LAK with a full core hole on r²SCAN geometries run on amorphous GaZnO_x (Ga/Zn = 1/1), O atom (neighbours Ga at 1.82 Å (which has 4 O), Ga at 1.94 Å (3 O), Ga at 1.96 Å (5 O); 2.8 Å from the defect) at an O vacancy (charge 0; the missing O was bonded to 3 Ga; nearest metals Ga at 1.5 Å, Ga at 1.7 Å, Ga at 2.7 Å, Zn at 3.1 Å and Zn at 3.2 Å), 1 eV smearing, energy calibration from the experimental ZnO peak position (remark: such values missed their lab check; a learned potential made the glass) finished: onset energy of the oxygen K-edge NEXAFS spectrum at the 0.25 Mb level = 532.51 eV, absorption-weighted mean photon energy ⟨E⟩ at the O K edge from 528 to 548 eV = 538.73 eV, 1st peak energy in O K-XANES (of 3 peaks) = 535.6 eV, photon energy of O K-edge absorption peak 2 of 3 = 540.2 eV, O K-edge XANES peak position (peak 3 of 3) = 547.2 eV
r²SCAN with half a core hole run on non-crystalline In–Ga–Zn oxide with [In]:[Ga]:[Zn] = 1:1:2, O atom (neighbours Ga at 1.86 Å (which has 4 O), Zn at 1.97 Å (4 O), Zn at 2.10 Å (4 O), In at 2.39 Å (6 O)), defect-free quenched configuration #7, spectral broadening 1 eV, measured ZnO peak used as the energy calibration standard (remark: such values missed their lab check; a learned potential made the glass) finished: onset energy of the oxygen K-edge NEXAFS spectrum at the 0.25 Mb level = 532.75 eV, absorption-weighted mean photon energy ⟨E⟩ at the O K edge from 528 to 548 eV = 538.67 eV, 1st peak energy in O K-XANES (of 2 peaks) = 534.8 eV, photon energy of O K-edge absorption peak 2 of 2 = 545.9 eV
LAK with a full core hole on r²SCAN geometries run on amorphous InGaZnO4 of low density (5.24 g/cm³), O atom (neighbours Ga at 1.91 Å (which has 5 O), In at 2.03 Å (5 O), In at 2.15 Å (7 O), In at 2.51 Å (6 O)), defect-free, quenched sample 2, 1 eV broadening, energy scale calibrated to ZnO's measured peak (remark: such values missed their lab check; a learned potential made the glass) finished: onset energy of the oxygen K-edge NEXAFS spectrum at the 0.25 Mb level = 531.24 eV, absorption-weighted mean photon energy ⟨E⟩ at the O K edge from 528 to 548 eV = 538.64 eV, 1st peak energy in O K-XANES (of 3 peaks) = 534.3 eV, photon energy of O K-edge absorption peak 2 of 3 = 540.8 eV, O K-edge XANES peak position (peak 3 of 3) = 544.5 eV
r²SCAN with half a core hole run on amorphous InGaO_x (In/Ga = 1/5), O atom (neighbours Ga at 1.81 Å (which has 5 O), Ga at 1.84 Å (4 O), Ga at 2.31 Å (6 O)), defect-free quenched configuration #2, spectral broadening 1 eV, measured ZnO peak used as the energy calibration standard (remark: such values missed their lab check; a learned potential made the glass) finished: onset energy of the oxygen K-edge NEXAFS spectrum at the 0.25 Mb level = 531.96 eV, absorption-weighted mean photon energy ⟨E⟩ at the O K edge from 528 to 548 eV = 539.08 eV, energy of the absorption maximum in the single-peaked O K-edge spectrum = 537.7 eV
LAK with a full core hole on r²SCAN geometries run on non-crystalline In–Ga–Zn oxide with [In]:[Ga]:[Zn] = 2:1:1, O atom (neighbours Ga at 1.80 Å (which has 4 O), Zn at 2.07 Å (5 O), In at 2.12 Å (5 O)), defect-free quenched configuration #6, spectral broadening 1 eV, measured ZnO peak used as the energy calibration standard (remark: such values missed their lab check; a learned potential made the glass) finished: onset energy of the oxygen K-edge NEXAFS spectrum at the 0.25 Mb level = 531.73 eV, absorption-weighted mean photon energy ⟨E⟩ at the O K edge from 528 to 548 eV = 538.21 eV, 1st peak energy in O K-XANES (of 2 peaks) = 534.3 eV, photon energy of O K-edge absorption peak 2 of 2 = 538.3 eV
r²SCAN with a full core hole run on amorphous InGaO_x (In/Ga = 1/1), O atom (neighbours Ga at 1.88 Å (which has 4 O), Ga at 1.91 Å (4 O), In at 2.18 Å (5 O), In at 2.26 Å (5 O)), defect-free quenched configuration #8, spectral broadening 1 eV, measured ZnO peak used as the energy calibration standard (remark: such values missed their lab check; a learned potential made the glass) finished: onset energy of the oxygen K-edge NEXAFS spectrum at the 0.25 Mb level = 533.13 eV, absorption-weighted mean photon energy ⟨E⟩ at the O K edge from 528 to 548 eV = 538.76 eV, 1st peak energy in O K-XANES (of 3 peaks) = 534.8 eV, photon energy of O K-edge absorption peak 2 of 3 = 537.0 eV, O K-edge XANES peak position (peak 3 of 3) = 540.9 eV
LAK with a full core hole on r²SCAN geometries run on amorphous InGaO_x (In/Ga = 1/2), O atom (neighbours Ga at 1.84 Å (which has 4 O), Ga at 1.86 Å (4 O), Ga at 2.00 Å (5 O)), defect-free quenched configuration #5, spectral broadening 1 eV, measured ZnO peak used as the energy calibration standard (remark: such values missed their lab check; a learned potential made the glass) finished: onset energy of the oxygen K-edge NEXAFS spectrum at the 0.25 Mb level = 532.16 eV, absorption-weighted mean photon energy ⟨E⟩ at the O K edge from 528 to 548 eV = 539.22 eV, 1st peak energy in O K-XANES (of 3 peaks) = 533.9 eV, photon energy of O K-edge absorption peak 2 of 3 = 540.5 eV, O K-edge XANES peak position (peak 3 of 3) = 546.8 eV
LAK with a full core hole on r²SCAN geometries run on amorphous InGaO_x (In/Ga = 2/1), O atom (neighbours Ga at 1.87 Å (which has 5 O), In at 2.17 Å (6 O), In at 2.28 Å (6 O), In at 2.41 Å (6 O)), defect-free quenched configuration #8, spectral broadening 1 eV, measured ZnO peak used as the energy calibration standard (remark: such values missed their lab check; a learned potential made the glass) finished: onset energy of the oxygen K-edge NEXAFS spectrum at the 0.25 Mb level = 532.24 eV, absorption-weighted mean photon energy ⟨E⟩ at the O K edge from 528 to 548 eV = 538.27 eV, 1st peak energy in O K-XANES (of 2 peaks) = 534.2 eV, photon energy of O K-edge absorption peak 2 of 2 = 539.9 eV
r²SCAN with a full core hole run on non-crystalline Ga2O3, O atom (neighbours Ga at 1.82 Å (which has 4 O), Ga at 1.97 Å (6 O), Ga at 1.98 Å (5 O)), defect-free quenched configuration #5, spectral broadening 1 eV, measured ZnO peak used as the energy calibration standard (remark: such values missed their lab check; a learned potential made the glass) finished: onset energy of the oxygen K-edge NEXAFS spectrum at the 0.25 Mb level = 532.56 eV, absorption-weighted mean photon energy ⟨E⟩ at the O K edge from 528 to 548 eV = 538.91 eV, 1st peak energy in O K-XANES (of 4 peaks) = 534.9 eV, photon energy of O K-edge absorption peak 2 of 4 = 539.6 eV, O K-edge XANES peak position (peak 3 of 4) = 541.8 eV, energy of the 4th of 4 peaks in the oxygen K-edge X-ray absorption spectrum = 546.8 eV
LAK with a full core hole on r²SCAN geometries run on amorphous In-Zn oxide (In:Zn = 5:1), O atom (neighbours In at 2.08 Å (which has 5 O), Zn at 2.11 Å (4 O), In at 2.20 Å (5 O), In at 2.36 Å (6 O); 2.85 Å from the defect) at an O vacancy (charge 0; the missing O was bonded to 2 In and 1 Zn; nearest metals Zn at 1.7 Å, In at 2.1 Å, In at 2.5 Å, Zn at 2.7 Å and In at 3.0 Å), 1 eV broadening, energy scale calibrated to ZnO's measured peak (remark: such values missed their lab check; a learned potential made the glass; it may ionize in a larger cell) finished: onset energy of the oxygen K-edge NEXAFS spectrum at the 0.25 Mb level = 531.48 eV, absorption-weighted mean photon energy ⟨E⟩ at the O K edge from 528 to 548 eV = 538.12 eV, 1st peak energy in O K-XANES (of 3 peaks) = 533.4 eV, photon energy of O K-edge absorption peak 2 of 3 = 538.4 eV, O K-edge XANES peak position (peak 3 of 3) = 544.7 eV
r²SCAN with half a core hole run on non-crystalline In–Ga–Zn oxide with [In]:[Ga]:[Zn] = 2:3:1, O atom (neighbours Ga at 1.86 Å (which has 5 O), Ga at 1.90 Å (4 O), In at 2.12 Å (6 O)), defect-free quenched configuration #6, spectral broadening 1 eV, measured ZnO peak used as the energy calibration standard (remark: such values missed their lab check; a learned potential made the glass) finished: onset energy of the oxygen K-edge NEXAFS spectrum at the 0.25 Mb level = 531.90 eV, absorption-weighted mean photon energy ⟨E⟩ at the O K edge from 528 to 548 eV = 539.19 eV, 1st peak energy in O K-XANES (of 3 peaks) = 534.3 eV, photon energy of O K-edge absorption peak 2 of 3 = 538.6 eV, O K-edge XANES peak position (peak 3 of 3) = 542.9 eV
LAK with a full core hole on r²SCAN geometries run on amorphous In-Ga-Zn oxide (In:Ga:Zn = 2:1:3), O atom (of a hydroxyl; neighbours Zn at 2.06 Å (which has 4 O), In at 2.08 Å (5 O), Zn at 2.14 Å (5 O); H at 1.037 Å; 1.04 Å from the defect) at interstitial H (charge +1; as a hydroxyl; nearest metals In at 2.4 Å, Zn at 2.4 Å, Zn at 2.5 Å, Zn at 2.6 Å and Zn at 2.7 Å), 1 eV broadening, energy scale calibrated to ZnO's measured peak (remark: such values missed their lab check; a learned potential made the glass) finished: onset energy of the oxygen K-edge NEXAFS spectrum at the 0.25 Mb level = 532.93 eV, absorption-weighted mean photon energy ⟨E⟩ at the O K edge from 528 to 548 eV = 539.51 eV, 1st peak energy in O K-XANES (of 2 peaks) = 538.0 eV, photon energy of O K-edge absorption peak 2 of 2 = 540.3 eV
r²SCAN with a full core hole run on non-crystalline In–Ga–Zn oxide with [In]:[Ga]:[Zn] = 1:3:2, O atom (neighbours Ga at 1.87 Å (which has 4 O), Zn at 1.95 Å (5 O), Zn at 2.12 Å (4 O), Zn at 2.15 Å (4 O)), defect-free quenched configuration #6, spectral broadening 1 eV, measured ZnO peak used as the energy calibration standard (remark: such values missed their lab check; a learned potential made the glass) finished: onset energy of the oxygen K-edge NEXAFS spectrum at the 0.25 Mb level = 532.48 eV, absorption-weighted mean photon energy ⟨E⟩ at the O K edge from 528 to 548 eV = 538.53 eV, 1st peak energy in O K-XANES (of 2 peaks) = 534.7 eV, photon energy of O K-edge absorption peak 2 of 2 = 545.3 eV
r²SCAN with half a core hole run on non-crystalline In–Ga–Zn oxide with [In]:[Ga]:[Zn] = 3:1:1, O atom (of a hydroxyl; neighbours Ga at 1.88 Å (which has 4 O), Zn at 2.15 Å (5 O), In at 2.32 Å (6 O); H at 1.023 Å; 1.02 Å from the defect) at interstitial H (charge +1; as a hydroxyl; nearest metals In at 2.5 Å, Ga at 2.6 Å, Zn at 2.6 Å, In at 2.6 Å and In at 2.7 Å), 1 eV smearing, energy calibration from the experimental ZnO peak position (remark: such values missed their lab check; a learned potential made the glass) finished: onset energy of the oxygen K-edge NEXAFS spectrum at the 0.25 Mb level = 533.88 eV, absorption-weighted mean photon energy ⟨E⟩ at the O K edge from 528 to 548 eV = 540.58 eV, 1st peak energy in O K-XANES (of 3 peaks) = 536.9 eV, photon energy of O K-edge absorption peak 2 of 3 = 539.4 eV, O K-edge XANES peak position (peak 3 of 3) = 543.0 eV
r²SCAN with half a core hole run on amorphous GaZnO_x (Ga/Zn = 1/2), O atom (neighbours Ga at 1.83 Å (which has 4 O), Zn at 1.90 Å (4 O), Zn at 1.96 Å (5 O)), defect-free quenched configuration #3, spectral broadening 1 eV, measured ZnO peak used as the energy calibration standard (remark: such values missed their lab check; a learned potential made the glass) finished: onset energy of the oxygen K-edge NEXAFS spectrum at the 0.25 Mb level = 532.10 eV, absorption-weighted mean photon energy ⟨E⟩ at the O K edge from 528 to 548 eV = 538.71 eV, 1st peak energy in O K-XANES (of 2 peaks) = 536.5 eV, photon energy of O K-edge absorption peak 2 of 2 = 542.1 eV
r²SCAN with half a core hole run on non-crystalline In–Ga–Zn oxide with [In]:[Ga]:[Zn] = 3:2:1, O atom (neighbours In at 2.09 Å (which has 5 O), In at 2.17 Å (6 O), In at 2.28 Å (6 O), In at 2.42 Å (6 O)), defect-free quenched configuration #1, spectral broadening 1 eV, measured ZnO peak used as the energy calibration standard (remark: such values missed their lab check; a learned potential made the glass) finished: onset energy of the oxygen K-edge NEXAFS spectrum at the 0.25 Mb level = 531.00 eV, absorption-weighted mean photon energy ⟨E⟩ at the O K edge from 528 to 548 eV = 538.35 eV, 1st peak energy in O K-XANES (of 3 peaks) = 532.8 eV, photon energy of O K-edge absorption peak 2 of 3 = 539.9 eV, O K-edge XANES peak position (peak 3 of 3) = 547.0 eV
LAK with a full core hole on r²SCAN geometries run on amorphous GaZnO_x (Ga/Zn = 2/1), O atom (neighbours Ga at 1.84 Å (which has 4 O), Ga at 1.95 Å (3 O), Zn at 2.03 Å (4 O), Zn at 2.38 Å (5 O); 3.26 Å from the defect) at an O vacancy (charge 0; the missing O was bonded to 2 Ga and 1 Zn; nearest metals Ga at 1.5 Å, Ga at 1.5 Å, Zn at 2.3 Å, Ga at 2.9 Å and Ga at 3.3 Å), 1 eV smearing, energy calibration from the experimental ZnO peak position (remark: such values missed their lab check; a learned potential made the glass) finished: onset energy of the oxygen K-edge NEXAFS spectrum at the 0.25 Mb level = 532.37 eV, absorption-weighted mean photon energy ⟨E⟩ at the O K edge from 528 to 548 eV = 538.56 eV, 1st peak energy in O K-XANES (of 2 peaks) = 534.0 eV, photon energy of O K-edge absorption peak 2 of 2 = 538.2 eV
r²SCAN with half a core hole run on amorphous InZnO_x (In/Zn = 1/5), O atom (neighbours Zn at 1.97 Å (which has 4 O), Zn at 2.01 Å (5 O), Zn at 2.01 Å (4 O), In at 2.21 Å (5 O)), defect-free quenched configuration #4, spectral broadening 1 eV, measured ZnO peak used as the energy calibration standard (remark: such values missed their lab check; a learned potential made the glass) finished: onset energy of the oxygen K-edge NEXAFS spectrum at the 0.25 Mb level = 531.43 eV, absorption-weighted mean photon energy ⟨E⟩ at the O K edge from 528 to 548 eV = 538.74 eV, 1st peak energy in O K-XANES (of 2 peaks) = 536.3 eV, photon energy of O K-edge absorption peak 2 of 2 = 538.1 eV
r²SCAN with half a core hole run on amorphous InGaO_x (In/Ga = 3/1), O atom (neighbours In at 2.08 Å (which has 5 O), In at 2.12 Å (5 O), In at 2.12 Å (5 O); 2.68 Å from the defect) at an O vacancy (charge +2; the missing O was bonded to 3 In; nearest metals In at 2.4 Å, In at 2.6 Å, In at 2.8 Å, In at 2.8 Å and Ga at 2.9 Å), 1 eV smearing, energy calibration from the experimental ZnO peak position (remark: such values missed their lab check; a learned potential made the glass) finished: onset energy of the oxygen K-edge NEXAFS spectrum at the 0.25 Mb level = 530.91 eV, absorption-weighted mean photon energy ⟨E⟩ at the O K edge from 528 to 548 eV = 538.10 eV, 1st peak energy in O K-XANES (of 3 peaks) = 533.5 eV, photon energy of O K-edge absorption peak 2 of 3 = 537.0 eV, O K-edge XANES peak position (peak 3 of 3) = 539.4 eV
r²SCAN with a full core hole run on non-crystalline In–Ga–Zn oxide with [In]:[Ga]:[Zn] = 1:2:1, O atom (neighbours Ga at 1.94 Å (which has 5 O), Zn at 2.09 Å (4 O), In at 2.23 Å (6 O), In at 2.38 Å (6 O)), defect-free quenched configuration #7, spectral broadening 1 eV, measured ZnO peak used as the energy calibration standard (remark: such values missed their lab check; a learned potential made the glass) finished: onset energy of the oxygen K-edge NEXAFS spectrum at the 0.25 Mb level = 531.73 eV, absorption-weighted mean photon energy ⟨E⟩ at the O K edge from 528 to 548 eV = 538.52 eV, 1st peak energy in O K-XANES (of 3 peaks) = 533.6 eV, photon energy of O K-edge absorption peak 2 of 3 = 537.9 eV, O K-edge XANES peak position (peak 3 of 3) = 540.2 eV
r²SCAN with half a core hole run on amorphous InZnO_x (In/Zn = 1/2), O atom (neighbours Zn at 1.91 Å (which has 3 O), Zn at 1.95 Å (4 O), Zn at 2.00 Å (4 O), Zn at 2.07 Å (5 O); 2.73 Å from the defect) at an O vacancy (charge 0; the missing O was bonded to 1 In and 3 Zn; nearest metals In at 1.9 Å, Zn at 2.0 Å, Zn at 2.5 Å, Zn at 2.6 Å and Zn at 3.3 Å), 1 eV smearing, energy calibration from the experimental ZnO peak position (remark: such values missed their lab check; a learned potential made the glass; the structure isn't a minimum in HSE06; includes a lasting rearrangement of the glass) finished: onset energy of the oxygen K-edge NEXAFS spectrum at the 0.25 Mb level = 532.00 eV, absorption-weighted mean photon energy ⟨E⟩ at the O K edge from 528 to 548 eV = 538.87 eV, 1st peak energy in O K-XANES (of 3 peaks) = 535.0 eV, photon energy of O K-edge absorption peak 2 of 3 = 536.9 eV, O K-edge XANES peak position (peak 3 of 3) = 540.8 eV
r²SCAN with half a core hole run on non-crystalline In2O3, O atom (neighbours In at 2.10 Å (which has 5 O), In at 2.15 Å (5 O), In at 2.17 Å (6 O), In at 2.18 Å (6 O)), defect-free quenched configuration #6, spectral broadening 1 eV, measured ZnO peak used as the energy calibration standard (remark: such values missed their lab check; a learned potential made the glass) finished: onset energy of the oxygen K-edge NEXAFS spectrum at the 0.25 Mb level = 531.82 eV, absorption-weighted mean photon energy ⟨E⟩ at the O K edge from 528 to 548 eV = 538.71 eV, 1st peak energy in O K-XANES (of 3 peaks) = 533.5 eV, photon energy of O K-edge absorption peak 2 of 3 = 538.3 eV, O K-edge XANES peak position (peak 3 of 3) = 540.7 eV
r²SCAN with a full core hole run on non-crystalline In–Ga–Zn oxide with [In]:[Ga]:[Zn] = 2:1:2, hydroxyl's O at interstitial H (charge +1) (remark: such values missed their lab check; a learned potential made the glass; some sites aren't minima in HSE06; some sites include a lasting rearrangement of the glass) finished: mean O K-edge absorption onset over 28 sites (cross-section threshold 0.25 Mb, 1 eV broadening, calibrated to the measured ZnO peak) = 533.42 eV, min E_onset of the O K edge (28 sites, σ_abs = 0.25 Mb, broadening 1 eV, aligned to exp. ZnO peak) = 532.47 eV, highest O K-edge XAS onset energy among 28 sites (at a cross section of 0.25 Mb, broadened by 1 eV, aligned to the experimental ZnO peak) = 534.46 eV, variability (1 SD) of the O K-edge absorption threshold across 28 sites = 0.49 eV, photon energy at which the O K-edge absorption cross-section rises to 0.25 Mb (mean of the 4 sites where the absorber is bonded to 2 In, 1 eV broadening, calibrated on the experimental ZnO peak) = 532.80 eV, O K-edge absorption onset averaged over the 3 sites bonded to 2 In and 1 Ga (0.25 Mb threshold, 1 eV broadening, calibrated to the measured ZnO peak) = 533.26 eV